GGA-PBEsol gives the band of the rock of CH3 bonded to C (mixed with the rock of CH2 bonded to two C; rock of CH2 bonded to C and Si; the 3rd highest in wavenumber of 3 such; one mode per cell) at the reacting site after the step Si-H* + Si(nPr)Cl3 → Si-Si(nPr)Cl2* + HCl on hydrogen-terminated silicon (100)-(2×1) with one hydrogen atom at each end of every dimer (lateral cell size 1.2 nm²) (remark: not checked against measurements; the product may have lower forms) an infrared intensity per cell for polarization perpendicular to the surface of 0.4 km/mol.
r²SCAN+rVV10 predicts that the band of the rock of CH3 bonded to C (the 2nd highest in wavenumber of 4 such; 4 modes per cell) at the reacting site after the step O-H* + Mo(NtBu)2(NMe2)2 → O-Mo(NtBu)2(NMe2)* + HNMe2 on (101)-oriented alpha-cristobalite SiO2 with 4.9 Q3 Si-OH surface sites per nm² (lateral cell size 1.6 nm²) (remark: not checked against measurements; the product may have lower forms) has an infrared intensity per cell for polarization perpendicular to the surface of 22 km/mol.
GGA-PBEsol gives the band of the bend of OH bonded to Ge (3 modes per cell) at the reacting site before the step O-H* + MoO2Cl2 → O-MoO2Cl* + HCl on Ge(100)-(2×1), with one OH and one H on each dimer, and every OH on the same side of the row (1.3 nm² cell) (remark: not checked against measurements) an infrared intensity per cell for polarization perpendicular to the surface of 100 km/mol.
rev-vdW-DF2 predicts that the band of the symmetric Ti-O stretch of O bonded to three Ti (the highest in wavenumber of 3 such; one mode per cell) on TiN(111), with a full layer of O in the places of the next N (lateral cell size 0.9 nm²) (remark: not checked against measurements; an idealized termination) has an infrared intensity per cell for polarization perpendicular to the surface of 120 km/mol.
r²SCAN+rVV10 gives the band of the bend of OH bonded to two Hf (the 3rd highest in wavenumber of 3 such; 3 modes per cell) at the reacting site before the step O-H* + HfCl4 → O-HfCl3* + HCl on hydroxylated (001) surface of monoclinic HfO2 with 7.6 bridging OH groups per nm² (lateral cell size 1.1 nm²) (remark: not checked against measurements; less sure, as it couples to atoms that were held) an infrared intensity per cell for polarization perpendicular to the surface of 65 km/mol.
r²SCAN+rVV10 predicts that the band of the scissor of NH2 bonded to Si (one mode per cell) at the reacting site before the step N-MoCl4* + NH3 → N-MoCl3(NH2)* + HCl (earlier: MoCl5 binds at N-H and loses Cl as HCl; one surface proton had also moved) on β-Si3N4(0001) with 6.0 NH2 and 6.0 NH per nm² (1.5 nm² cell) (remark: not checked against measurements) has an infrared intensity per cell for polarization perpendicular to the surface of 22 km/mol.
GGA-PBEsol predicts that the band of the Al-F stretch of F bonded to Al (the lower in wavenumber of 2 such; 2 modes per cell) on amorphous Al2O3 surface with 7.2 fluorine atoms per square nanometer (lateral cell size 1.1 nm²) (remark: not checked against measurements; one small patch, and a learned potential made the glass) has an infrared intensity per cell for polarization perpendicular to the surface of 40 km/mol.
GGA-PBEsol predicts that the band of the rock of NH2 bonded to Al (mixed with the Al-N stretch of NH2 bonded to Al; 4 modes per cell) at the reacting site before the step N-H* + Hf(NMe2)4 → N-Hf(NMe2)3* + HNMe2 on AlN(10-10) with all Al on-top sites singly occupied by NH2 and all N on-top sites by H (lateral cell size 0.9 nm²) (remark: not checked against measurements; less sure, as it couples to atoms that were held; rough, from few k-points) has an in-plane IR intensity per cell (x + y) of 390 km/mol.